fluorinated monoclinic HfO2(-111), with 18.3 F per nm², C atom (bonded to H, 2 C and Zr; one of 5 alike) of intact adsorbed ZrCp(NMe2)3, coverage 0.76 per nm²; r²SCAN on r²SCAN+rVV10 geometries (remark: the surface is metastable, as it has a lower form; partly dissociated, with a bond stretched by over 18%; a bond of the surface opens); net Bader charge of the carbon atom in the ground state: -0.17 e; Bader charge on C in the core-hole state, including the charge of the hole: -1.28 e; Bader electrons gained by the adsorbate upon core-hole creation (overestimates the charge transfer): 0.09; peak-to-peak variation of the initial-state carbon 1s shift among like atoms: 0.39 eV
β-Si3N4(0001) carrying 6.0 F nm⁻² and 6.0 NH nm⁻², C atom (bonded to H, O and 2 C) of intact adsorbed AlMe2(OiPr), surface coverage 0.67 nm⁻²; r²SCAN on r²SCAN+rVV10 geometries (remark: at best metastable, as a reacted form is lower); net Bader charge of the carbon atom in the ground state: 0.66 e; Bader charge on C in the core-hole state, including the charge of the hole: -0.53 e; Bader electrons gained by the adsorbate upon core-hole creation (overestimates the charge transfer): 0.06
hydroxylated m-ZrO2(-111) termination (per nm²: 2.3 terminal OH, 2.3 μ-OH, 2.3 H2O), C atom (in C9H24HfN3; bonded to 3 H and N; one of 3 alike) of the adsorbed product of the step O-H* + Hf(NEtMe)4 → O-Hf(NEtMe)3* + HNEtMe, surface coverage 0.75 nm⁻²; r²SCAN on r²SCAN+rVV10 geometries (remark: the product may have lower forms); net Bader charge of the carbon atom in the ground state: 0.38 e; Bader charge on C in the core-hole state, including the charge of the hole: -0.77 e; Bader electrons gained by the adsorbate upon core-hole creation (overestimates the charge transfer): 0.13; peak-to-peak variation of the initial-state carbon 1s shift among like atoms: 0.27 eV
Si(100)-(2×1), with one H on each dimer atom, C atom (in C7H9Mn; bonded to H, 2 C and Mn; one of 4 alike) of the adsorbed product of the step Si-H* + Mn(EtCp)2 → Si-Mn(EtCp)* + EtCpH, coverage 0.85 per nm²; r²SCAN on r²SCAN+rVV10 geometries (remark: the product may have lower forms); net Bader charge of the carbon atom in the ground state: -0.28 e; Bader charge on C in the core-hole state, including the charge of the hole: -1.29 e; Bader electrons gained by the adsorbate upon core-hole creation (overestimates the charge transfer): 0.27; peak-to-peak variation of the initial-state carbon 1s shift among like atoms: 0.14 eV